DFT results

* bare TiN(100), reaction Ru(tmm)(CO)3 → Ru(tmm)(CO)2* + CO* (Ru(tmm)(CO)3 = tricarbonyl(trimethylenemethane)ruthenium) at a full inhibitor layer of pyrrole (bound by pyrrole → C4H4N* + ½ H2; 3.9 per nm²), 1.78 nm² cell, gas at 10 Pa: transition-state theory on rev-vdW-DF2//r2SCAN+rVV10 (remark: not checked against measurements; from a constrained structure, not a true saddle; its electronic state is in doubt; the inhibitors move aside, over an unknown barrier; with estimated vibrations) Arrhenius activation energy at 250 °C, relative to the adsorbed state 2.07 eV, log10(k/s⁻¹) from the adsorbed state at 250 °C -6.8, log₁₀ of the forward reaction rate per surface site (s⁻¹) at 250 °C, back reaction ignored -14.1
* amorphous Si3N4 with 4.3 NH2 and 4.3 NH per nm², reaction Ru(chd)(CO)3 → Ru(chd)(CO)2* + CO (Ru(chd)(CO)3 = tricarbonyl(1,3-cyclohexadiene)ruthenium), 1.16 nm² cell, gas at 10 Pa: transition-state theory on optB88-vdW//r2SCAN+rVV10 (remark: r2SCAN+rVV10 missed its lab check on sticking probabilities; its edge-sharing tetrahedra may be unusually reactive; one patch of a glass that a learned potential made; the slab has a lower form) Arrhenius activation energy at 250 °C, relative to the adsorbed state 1.53 eV, log10(k/s⁻¹) from the adsorbed state at 250 °C -1.6, lg(k_rev/s⁻¹), T = 250 °C 6.4, log10 of the reaction probability per surface collision at 250 °C -11.5
* clean Ru(0001) surface, reaction HfCl4 → HfCl3* + Cl* at a full inhibitor layer of hexafluoroacetylacetone (enol) (bound by Hhfac → C5HO2F6* + ½ H2; 2.5 per nm²), less one molecule per cell,, 1.57 nm² slab cell, gas phase at 10 Pa: transition-state theory on r2SCAN+rVV10 (remark: not checked against measurements; with estimated vibrations) Arrhenius activation energy at 250 °C, relative to the adsorbed state 0.48 eV, log10(A / s⁻¹) for the reaction from the adsorbed state at 250 °C 13.1, log10(k/s⁻¹) from the adsorbed state at 250 °C 8.5, lg(k_rev/s⁻¹), T = 250 °C 10.6, log₁₀ of the forward reaction rate per surface site (s⁻¹) at 250 °C, back reaction ignored 4.1
* amorphous SiO2 surface with an OH density of 4.1 nm⁻², reaction C5H13O2Si* + H2O → C5H14O3Si + H* at a full inhibitor layer of trimethoxy(propyl)silane (bound by Si(nPr)(OMe)3 + H* → SiC5H13O2* + CH4O; 2.8 per nm²), 1.45 nm² slab cell, gas phase at 10 Pa: transition-state theory on rev-vdW-DF2//r2SCAN+rVV10 (remark: r2SCAN+rVV10 missed its lab check on layers' densities and losses; one patch of a glass that a learned potential made; the slab has a lower form) Arrhenius activation energy at 250 °C, relative to the adsorbed state 1.22 eV, log10(k/s⁻¹) from the adsorbed state at 250 °C -0.4, lg(k_rev/s⁻¹), T = 250 °C 5.1, log10 of the reaction probability per surface collision at 250 °C -13.7
* amorphous HfO2 surface with an OH density of 6.7 nm⁻², reaction Hf(NMe2)4 → HfC8H24N4(H)* (in which the surface's O-H bond parts, with what it took from the surface in brackets; Hf(NMe2)4 = tetrakis(dimethylamido)hafnium) at a full inhibitor layer of trimethoxy(phenyl)silane (bound by SiPh(OMe)3 + H* → SiC8H11O2* + CH4O; 2.5 per nm²), 1.19 nm² slab cell, gas phase at 10 Pa: transition-state theory on rev-vdW-DF2//r2SCAN+rVV10 (remark: not checked against measurements; a surface atom is drawn up, over an unknown barrier; an unconfirmed saddle; one patch of a glass that a learned potential made; with estimated vibrations) Arrhenius activation energy at 250 °C, relative to the adsorbed state 1.63 eV, log10(k/s⁻¹) from the adsorbed state at 250 °C -5.8, log₁₀ of the forward reaction rate per surface site (s⁻¹) at 250 °C, back reaction ignored -17.4
* clean W(110) surface, reaction [C4H11O3P]* + Mo(PhEt)2 → [C4H11O3P]Mo(PhEt)* + PhEt (Mo(PhEt)2 = bis(ethylbenzene)molybdenum) at a full inhibitor layer of butylphosphonic acid (bound by BuPO3H2 → PC4H10O3* + ½ H2; 5.4 per nm²), 1.48 nm² slab cell, gas phase at 10 Pa: transition-state theory on r2SCAN+rVV10 (remark: not checked against measurements; from a constrained structure, not a true saddle; with estimated vibrations) Arrhenius activation energy at 250 °C, relative to the adsorbed state 6.62 eV, log10(A / s⁻¹) for the reaction from the adsorbed state at 250 °C 11.6, log10(k/s⁻¹) from the adsorbed state at 250 °C -52.1, log10 of the reaction probability per surface collision at 250 °C -65.5
* bare Mo(110), reaction C5H7O2* + H2O → Hacac + OH* at a full inhibitor layer of acetylacetone (enol) (bound by Hacac → C5H7O2* + ½ H2; 3.3 per nm²), 1.54 nm² cell, gas at 10 Pa: transition-state theory on r2SCAN+rVV10 (remark: this method missed its lab check on layers' densities and losses; a higher saddle may lie on the way; includes a rearrangement of the surface; the reference surface relaxed to a lower form; with estimated vibrations) Arrhenius activation energy at 250 °C, relative to the adsorbed state 0.55 eV, log10(A / s⁻¹) for the reaction from the adsorbed state at 250 °C 13.4, log10(k/s⁻¹) from the adsorbed state at 250 °C 8.1
* hydroxylated monoclinic ZrO2(-111), with 4.5 bridging OH per nm², reaction O-H* + HfCl4 → O-HfCl3* + HCl at a full inhibitor layer of acetylacetone (enol) (bound by Hacac + OH* → C5H7O2* + H2O; 3.0 per nm²), 1.33 nm² cell, gas at 10 Pa: transition-state theory on r2SCAN+rVV10 (remark: not checked against measurements; from a constrained structure, not a true saddle; with estimated vibrations) Arrhenius activation energy at 250 °C, relative to the adsorbed state 0.38 eV, log10(A / s⁻¹) for the reaction from the adsorbed state at 250 °C 12.3, log10(k/s⁻¹) from the adsorbed state at 250 °C 8.7, log10 of the reaction probability per surface collision at 250 °C -5.3
* clean Cu(111) surface, reaction RuO4 → RuO3* + O* at a full inhibitor layer of diethyl sulfide (bound by Et2S → C4H9S* + ½ H2; 2.7 per nm²), 1.48 nm² slab cell, gas phase at 10 Pa: transition-state theory on optB88-vdW//r2SCAN+rVV10 (remark: not checked against measurements; from a constrained structure, not a true saddle; the inhibitors move aside, over an unknown barrier; with estimated vibrations) Arrhenius activation energy at 250 °C, relative to the adsorbed state 0.76 eV, log10(k/s⁻¹) from the adsorbed state at 250 °C 5.9, lg(k_rev/s⁻¹), T = 250 °C 11.4, log₁₀ of the forward reaction rate per surface site (s⁻¹) at 250 °C, back reaction ignored 4.2
* Si(100)-(2×1), with one H on each dimer atom, reaction Ru(chd)(CO)3 → Ru(chd)(CO)2* + CO (Ru(chd)(CO)3 = tricarbonyl(1,3-cyclohexadiene)ruthenium), 1.18 nm² cell, gas at 10 Pa: transition-state theory on ωB97M-V//r2SCAN+rVV10 (remark: r2SCAN+rVV10 missed its lab check on sticking probabilities) Arrhenius activation energy at 250 °C, relative to the adsorbed state 1.49 eV, log10(k/s⁻¹) from the adsorbed state at 250 °C -0.7, lg(k_rev/s⁻¹), T = 250 °C 2.0, log10 of the reaction probability per surface collision at 250 °C -13.8
* amorphous Al2O3 with 7.2 OH per nm², reaction O-H* + Ru(EtCp)2 → O-Ru(EtCp)* + EtCpH (Ru(EtCp)2 = bis(ethylcyclopentadienyl)ruthenium) at a full inhibitor layer of (dimethylamino)trimethylsilane (bound by SiMe3(NMe2) + H* → SiC3H9* + C2H7N; 2.7 per nm²), less one molecule per cell,, 1.11 nm² cell, gas at 10 Pa: transition-state theory on ωB97M-V//r2SCAN+rVV10 (remark: not checked against measurements; an unconfirmed saddle; one patch of a glass that a learned potential made; the slab has a lower form; with estimated vibrations) Arrhenius activation energy at 250 °C, relative to the adsorbed state 3.19 eV, log10(k/s⁻¹) from the adsorbed state at 250 °C -18.8, lg(k_rev/s⁻¹), T = 250 °C -0.3, log10 of the reaction probability per surface collision at 250 °C -27.8
* bare Co(0001), reaction Hf(NMe2)4 → C8H23HfN4* + H* (by C-H scission; Hf(NMe2)4 = tetrakis(dimethylamido)hafnium) at a full inhibitor layer of ethanol (bound by EtOH → C2H5O* + ½ H2; 5.4 per nm²), less one molecule per cell,, 1.47 nm² cell, gas at 10 Pa: transition-state theory on rev-vdW-DF2//r2SCAN+rVV10 (remark: not checked against measurements; the reference layer relaxed to a lower form; with estimated vibrations) Arrhenius activation energy at 250 °C, relative to the adsorbed state 1.33 eV, log10(k/s⁻¹) from the adsorbed state at 250 °C -2.9, lg(k_rev/s⁻¹), T = 250 °C 7.7, log10 of the reaction probability per surface collision at 250 °C -17.8